Calculated properties

Q: What does r2SCAN give for Mg2Cr3GaS8 in R-3m (remark: not the ground state)?
A: The maximum local spin moment is 2.909 μB.

Task: estimate the MACE-MPA-0 (machine-learned potential) result for monoclinic Ge3Mo2 in C2/m.
Answer: modulus of rigidity (Hill average) 56.13 GPa, VRH-averaged elastic modulus E 148.0 GPa, Poisson's ratio from the Hill-averaged bulk and shear moduli 0.319, longitudinal wave speed cL in a polycrystal 5.142 km s⁻¹, transverse wave speed cT in a polycrystalline solid 2.653 km s⁻¹ and Debye temperature derived from elastic moduli 343.5 K